Calculations on a Ga atom (bonded to 4 O at 1.83 to 1.88 Å) in non-crystalline In–Ga–Zn oxide with [In]:[Ga]:[Zn] = 1:4:1 (quenched, defect-free, sample ID 8) with LAK on r²SCAN geometries (remark: such values missed their lab check; a learned potential made the glass) yield a quadrupole coupling C_Q of ⁷¹Ga of -16.6 MHz.